We ran HSE06+D3(BJ) on NbSeSH (P3m1) (superlattice with 3/3 periodicity) and found that its m_h* (harmonic average over directions) is 1.502 mₑ, its G_H is 50.71 GPa, its Hill Young's modulus E_H is 123.1 GPa and its VRH Poisson's ratio is 0.214.